Calculated properties

r²SCAN+rVV10 run on tetragonal (P42/nmc) Hf0.5Zr0.5O2 with Sr on 6.25% of the cation sites and compensating vacancies on 3.12% of the O sites, clamped to the polar phase's (001) plane at +2% biaxial strain, in its own lowest orientation, one quasi-random Hf15Zr15Sr2O62 cell (remark: the tetragonal cell is distorted, and is tetragonal only on average) finished: effective coordination number of Sr = 6.6, mean bond length of Sr = 2.500 Å, effective coordination number of Hf = 6.2, mean bond length of Hf = 2.126 Å, effective coordination number of Zr = 6.4, mean bond length of Zr = 2.153 Å
r²SCAN+rVV10 run on strontium-doped ZrO2 in the polar Pca2_1 phase, Sr on 6.25% of cation sites with compensating V_O on 3.12% of O sites, coherent with the (111) plane of the polar phase at +2% biaxial strain, in its own most stable orientation, one SQS supercell (Zr30Sr2O62) (remark: the best-oriented polar phase is strongly distorted) finished: effective coordination number of Sr = 6.9, mean bond length of Sr = 2.501 Å, effective coordination number of Zr = 6.4, mean bond length of Zr = 2.142 Å, effective coordination number of O = 3.2, mean bond length of O = 2.147 Å